DFT results

At the ωB97X-D3(BJ) level, the gas-phase protolysis MoClF3 + HF → MoF4 + HCl shows a ΔrS(298 K, 1 bar) of -1.6 J/(mol K) and a zero-point energy correction to the reaction enthalpy of -5.7 kJ mol⁻¹.
According to rev-vdW-DF2//r2SCAN+rVV10, the etch step (*O)3Si(OSi(CH3)3) + HF(g) + H2O(g) → (*O)2SiF(OSi(CH3)3) + *OH + H2O(g) (HF breaking the Si-O back bond, with H2O as the proton's relay) on trimethylsilylated amorphous SiO2 (2.1 OSi(CH3)3 nm⁻², 2.1 OH nm⁻²) (Si site with initial Si-O bond lengths of 1.59, 1.61, 1.65 and 1.65 Å, cleavage of the 1.61 Å bond, 1.45 nm² surface cell) (remark: not checked against measurements; a better way to the gas may need less; one patch of a glass that a learned potential made; one site of one small amorphous model) has a desorption energy of the gas-phase product of 0.45 eV.
According to HSE06 hybrid DFT, near-interface H interstitial in SiO2/Si(001) (0.5 Å on the Si side of interface 1, coordinated by 1 O at charge +1 and by 1 Si at charge -1) (remark: one site in one model; its depth differs with its charge) has a total spin magnetisation in charge state +1 of 0.00 Bohr magnetons, a shortest bond distance from the H atom, to a neighbouring O, charge state +1 of 0.972 Å and an IAO partial charge on H (charge state +1) of 0.45 e.
At the PBEsol on rescaled r2SCAN geometries level, an unsupported (10-10) film with a thickness of 1.17 nm, made of Ru (P63/mmc) (10-atomic-layer film at 300 K, current flow parallel to [1-210], two Ru-terminated surfaces with a first interlayer distance of 0.78 Å as cleaved, 8.7 F adatoms per nm² in an ordered array on the upper one) (remark: not checked against measurements; functionals differ widely on its moments) shows a width-normalised Sharvin conductance GSh/W of 18.8 G₀/nm, a Sharvin conductance per unit cross section GSh/A of 1.25 ×10¹⁵ S/m², a specific ballistic conductance (G/A) divided by its bulk value of 0.851, a σ/σ_bulk in the constant relaxation time approximation with τ = τ_bulk of 0.584, a majority-spin fraction of the ballistic conductance of 50 % and a ballistic conductance relative to the clean film along the same crystal direction of 0.894.
According to r2SCAN+rVV10, a C atom (in C5HF6O2; bonded to H and 2 C) of reacted hexafluoroacetylacetone (enol) (split into C5HF6O2 (on Hf) and H (on O)) on fluorinated m-HfO2(001) with 7.6 bridging F/nm² (surface coverage 0.95 nm⁻²) (remark: one of several forms of this termination; the surface is metastable, as it has a lower form; other products may be lower) has a length of the C–H bond of 1.08 Å, a C-C bond length (min) of 1.39 Å, a max. C-C bond distance of 1.40 Å and a height z (z = 0 at the top heavy atom of the adsorbate-free surface) of 2.5 Å.
According to HSE06-D3(BJ)//r2SCAN+rVV10 with a ωB97M-V cluster correction, the etch step (*Ge)GeCl3 → *GeCl + GeCl2(g) (GeCl2 leaving) on Ge(111) with a monolayer of H (one on each outermost Ge atom) (1.25 nm² slab model) (remark: r2SCAN+rVV10 missed its lab check on barriers) has an E_act of 1.23 eV, an activation energy of the reverse reaction starting from the adsorbed products of 0.69 eV and a max(E_later − E_earlier) over all pairs of states on the reaction pathway, desorption included of 1.23 eV.
According to r2SCAN+rVV10, the ligand transfer F* + Ga(NMe2)3 → NMe2* + GaF(NMe2)2, which hands NMe2 to a top Zr atom (originally bonded to 6 F) on (-111) face of β-ZrF4 (A = 1.80 nm² per surface cell) has a zero-point energy contribution to the activation energy from the adsorbed state of 0.00 eV, a zero-point correction to the apparent activation barrier, measured from the separated reactants of 0.02 eV, a ΔZPE of adsorption before reaction of 0.02 eV and a ΔZPE of reaction (separated reactants → separated products) of 0.00 eV.
At the HSE06 hybrid DFT level, chlorine substituting for oxygen in amorphous indium gallium oxide with In:Ga = 2:1 (on a fourfold-coordinated O site with Ga (1.87, 1.89 Å) and In (2.41, 2.47 Å) neighbors in the defect-free host) (remark: a learned potential made the glass; not checked against measurements; one site in one model; one of its charges may have a lower form; includes a lasting rearrangement of the glass) shows an E_CBM - E(-/+) of -0.88 eV.
At the TASK on r2SCAN geometries level, GaP (F-43m) with Si on 1.56% of the Ga sites (3.9×10²⁰ cm⁻³) (periodic array of neutral dopants, at the undoped r2SCAN lattice, no spin-orbit coupling) (remark: the same calculation in HSE06 missed its lab check; the sampled k-points may miss some valleys) shows an εF − εv of 2.441 eV, an optical m* for n-type carriers of 0.382 m₀ and an unscreened free-carrier plasma energy of 1.18 eV.
According to HSE06 hybrid DFT, O_i near the a-Al2O3/a-InGa3Zn2O8 interface (located 0.8 Å inside the amorphous InGa3Zn2O8 layer from interface 1, coordinated by 1 O + 1 Zn at charge +1 and by 1 Al + 1 Ga + 1 Zn at charge -2) (remark: one site in one model; the glass itself may hold the carrier; includes a wider rearrangement of the stack; the defect moves or rebonds away from this site; not converged with the cell's size; its depth differs with its charge; this method missed its lab check) has a thermodynamic transition level ε(0/-2) relative to the valence band maximum of amorphous InGa3Zn2O8 of 2.09 eV, a thermodynamic transition level (0/-2), energy below the conduction band minimum of amorphous InGa3Zn2O8 of 0.77 eV, a thermodynamic transition level ε(0/-2) relative to the valence band maximum of amorphous Al2O3 of 1.83 eV and a thermodynamic transition level (0/-2), energy below the conduction band minimum of amorphous Al2O3 of 3.60 eV.
According to RPBE, Zn at the Σ5 (001) twist grain boundary in fcc Ir (area per solute atom of 0.74 nm²) (remark: only its sign in r2SCAN was checked against measurements) has a change in Griffith work of interfacial separation per solute atom (Rice-Wang, negative if embrittling), solute at the energetically preferred site on either fracture surface of -0.83 eV.
According to r2SCAN molecular dynamics, the recoil ejection of O from the surface of bare MgO(100) surface (O on top of the slab, bound to the surface by 5 O-Mg bonds, kicked 50° off the outward normal along a random unobstructed azimuth, 1.41 nm² lateral cell, 0 K) (remark: not checked against measurements; it probably has to squeeze past another atom) has a critical recoil energy of 13.2 eV and a threshold recoil energy / frozen-atom removal energy of 1.39.